Calculated properties

| crystal | space group | case | theory | d_min(Nb–S), q = -2 [Å] | magnitude of the Nb displacement from its lattice site for defect charge -2 [Å] | d_min(Nb–S), q = -4 [Å] | magnitude of the Nb displacement from its lattice site for defect charge -4 [Å] |
|---|---|---|---|---|---|---|---|
| stibnite Sb2S3 | Pnma | Nb on Sb's site, on the 4c site with 5 S neighbours at a mean 2.70 Å | DFT-HSE06 | 2.40 | 0.20 | 2.43 | 0.29 |